First-principles data

compound & symmetry & theory & remark & formation energy [eV/atom] \\
\hline
ZrMoSn2S8 & C2/m & TM & doubtful: it includes the strain energy of another functional's geometry & -0.8 \\
Ti2Au4Ni2B & I4/mmm & DFT (PBEsol) & - & -0.1 \\
CaH2CdO2Cl2 & P3m1 & RPA@r2SCAN & - & -1.8 \\
AuSiAs & R3m & DFT (r2SCAN) & - & -0.1 \\
HfZrLiAg & P4mm & DFT (r2SCAN) & - & 0.0 \\
CsSrH2F & P4/mmm & SOGGA & - & -1.4 \\
Cd2HgS3 & P6_3mc & DFT (LDA) & doubtful: it includes the strain energy of another functional's geometry & -0.5 \\
TlMgInCl6 & P312 & vdW-DF2 & - & -1.6 \\
RbScIn2I6 & R3 & PET-MAD-S 1.6 (machine-learned potential) & - & -1.2 \\
HgZn2SeTe2 & Imm2 & DFT (r2SCAN) & - & -0.5 \\
In2AlBAs4 & Amm2 & DFT (r2SCAN) & - & -0.2 \\
Ag2CdSiSSe3 & Cm & r2SCAN+SOC & doubtful: it includes the strain energy of another functional's geometry & -0.5 \\
ordered Nb2Te0.5S0.5 & Imma & r2SCAN+D3(BJ) & - & -0.6 \\
ordered CuIn0.5Ga0.5 & P4/mmm & hybrid DFT (HSE06) & - & 0.0 \\
CsMg4PAs2 & P4/mmm & hybrid DFT (HSE06) & - & -0.8 \\
ruthenium tetraphosphide (RuP4) & C222_1 & hybrid DFT (HSE06) & - & -0.6 \\
C4BiSbO6 & Cm & DFT (LDA) & doubtful: it includes the strain energy of another functional's geometry & -1.0 \\
CsNbOBrCl3 & P1 & TPSS & doubtful: it includes the strain energy of another functional's geometry & -1.7 \\
Ti3Rh2Pt & P4/mmm & DFT (PBEsol) & - & -0.8 \\
ordered Sn0.5Ge0.25Si0.25 & P3m1 & PET-OMAD-S (machine-learned potential) & - & 0.2 \\
Mg3Y3AuSi2 & P-62m & PET-OMat-S (machine-learned potential) & - & -0.7 \\
Co4Ni & Immm & DFT (LDA) & doubtful: it includes the strain energy of another functional's geometry & 0.0 \\
ordered Ga0.5Al0.5P0.75As0.25 & P3m1 & PET-OMAD-S (machine-learned potential) & - & -0.4 \\
Sr4GeS5 & I4/mmm & WC & - & -1.9 \\